Simulation summary

gaseous MoEtCl3, name: trichloro(ethyl)molybdenum; ωB97M-V//ωB97X-D3(BJ); lowest-energy spin multiplicity 3
gaseous Mo(HCOO)Cl3; ωB97M-V//ωB97X-D3(BJ); 2S+1 (ground state) 3
gaseous PdCpF⁺, cation of: (cyclopentadienyl)fluoropalladium; ωB97M-V//ωB97X-D3(BJ); lowest-energy spin multiplicity 2
gaseous VBr4⁻, anion of: vanadium tetrabromide; ωB97M-V//ωB97X-D3(BJ); lowest-energy spin multiplicity 3
gaseous AlH(NEtMe)⁻, anion of: (ethylmethylamido)hydridoaluminium; ωB97M-V//ωB97X-D3(BJ); lowest-energy spin multiplicity 1
gaseous SiFBrI⁺, cation of: bromofluoroiodosilyl radical; ωB97M-V//ωB97X-D3(BJ); lowest-energy spin multiplicity 1
gaseous SnMe2(SiH3)⁺, cation of: dimethyl(silyl)tin; ωB97M-V//ωB97X-D3(BJ); lowest-energy spin multiplicity 1
gaseous MoCl(CO)3, name: tricarbonylchloromolybdenum; ωB97M-V//ωB97X-D3(BJ); lowest-energy spin multiplicity 2
gaseous NBr2⁻, in loosely held pieces, anion of: nitrogen dibromide; ωB97M-V//ωB97X-D3(BJ); lowest-energy spin multiplicity 3
gaseous [Rh(CO)4]2; ωB97M-V//PBE0-D3(BJ); spin multiplicity 2S+1 of the electronic ground state 1
gaseous RuCl3Br⁻, anion of: bromotrichlororuthenium; ωB97M-V//ωB97X-D3(BJ); lowest-energy spin multiplicity 4
gaseous MoBr(CO)3⁺, cation of: bromotricarbonylmolybdenum; ωB97M-V//ωB97X-D3(BJ); lowest-energy spin multiplicity 3
gaseous WH2F2⁻, anion of: difluorodihydridotungsten; ωB97M-V//ωB97X-D3(BJ) (remark: a ground state's spin is unsure); lowest-energy spin multiplicity 4
gaseous GaEt; ωB97M-V//PBE0-D3(BJ); spin multiplicity 2S+1 of the electronic ground state 1
gaseous La(OH)⁻, anion of: hydroxolanthanum; ωB97M-V//ωB97X-D3(BJ); lowest-energy spin multiplicity 2
gaseous WF2Cl⁻, anion of: chlorodifluorotungsten; ωB97M-V//ωB97X-D3(BJ); lowest-energy spin multiplicity 3
gaseous IrBr2⁺, cation of: iridium dibromide; ωB97M-V//ωB97X-D3(BJ) (remark: a ground state's spin is unsure); lowest-energy spin multiplicity 5
gaseous NMe⁺, rearranged, cation of: methylnitrogen; ωB97M-V//ωB97X-D3(BJ); lowest-energy spin multiplicity 2
gaseous Hf(NH2)2(NMe2)⁻, anion of: diamido(dimethylamido)hafnium; ωB97M-V//ωB97X-D3(BJ); lowest-energy spin multiplicity 1
gaseous RuCl(CO)3⁺, cation of: tricarbonylchlororuthenium; ωB97M-V//ωB97X-D3(BJ); lowest-energy spin multiplicity 1
gaseous WHCl⁻, anion of: chlorohydridotungsten; ωB97M-V//ωB97X-D3(BJ); lowest-energy spin multiplicity 6
gaseous AlMe2(AsH3)⁻, anion of: (arsine)dimethylaluminium; ωB97M-V//ωB97X-D3(BJ); lowest-energy spin multiplicity 1
gaseous NiH(CH2CHCH2); ωB97M-V//ωB97X-D3(BJ); 2S+1 (ground state) 1
gaseous Hf(NEt2)2, name: bis(diethylamido)hafnium; ωB97M-V//ωB97X-D3(BJ); lowest-energy spin multiplicity 1